First-principles data

| compound | space group | system | theory | remark | result |
|---|---|---|---|---|---|
| Fe8Al2Si (100) surface | C2/m | 10.0 Å slab | HISS | doubtful | work function Φ 4.05 eV |
| Mo5RuAgAl | Pmm2 | Si substituting for Al, 1 in 4 | optPBE-vdW | - | electronic density of states near the Fermi level (within about 0.4 eV) 0.637 states/eV per atom |
| Hf2GeSb | P6_3/mmc | neutral Ge vacancy defect, supercell of 32 atoms | HSE06 | - | electronic density of states near the Fermi level (within about 0.4 eV) 0.402 states/eV per atom |
| Sr2CuGa (11-20) surface | R3m | 4.3 Å slab | PET-MAD-S 1.6 (machine-learned potential) | - | specific surface energy 0.66 J m-2 |
| Ga6AsN5 | P31m | - | PBEsol | - | hole effective mass (harmonic mean over directions) 0.341 mₑ; Voigt–Reuss–Hill shear modulus 86.90 GPa; isotropic Young's modulus in the Voigt–Reuss–Hill (VRH) scheme 219.5 GPa; maximum phonon frequency at Γ (simulation cell) 639.3 cm-1; ΔE_mix vs. P63mc GaN and P63mc GaAs 143.2 meV per atom; νH 0.263 |
| Hf3W3C4Si2 | P3m1 | - | PBEsol | - | electronic density of states near the Fermi level (within about 0.4 eV) 0.425 states/eV per atom |
| TiTaV2Ge2 | P4mm | substitutional Pb impurity at the Ta site, site fraction 1/4 | HSE06 | - | ΔE_sub 4.62 eV |
| Zr2NiIr3 | R-3m | - | HSE06 | doubtful: it includes the strain energy of another functional's geometry | ΔE_mix vs. Fd-3m ZrNi2 and Fd-3m ZrIr2 -91.07 meV per atom |
| mercury chromite (HgCr2O4) | I4_1/amd | - | PBEsol+DMFT | - | maximum long-time d-shell magnetic moment in the paramagnetic phase 2.933 μB; largest unscreened (instantaneous) d-shell local moment 3.067 μB |
| WTiSiGe3 (100) surface | C2 | 4.2 Å slab | MGGAC | - | electronic density of states near the Fermi level (within about 0.2 eV) 0.501 states/eV per atom |
| BaSrPd2Ga2 | P-3m1 | Sn substituting for Ga, 1 in 8 | SOGGA | - | electronic density of states near the Fermi level (within about 0.4 eV) 0.725 states/eV per atom |
| Mg5Zn2In | Fmmm | - | r²SCAN | - | a 10.08 Å; lattice parameter b 10.08 Å; c-axis length 13.04 Å |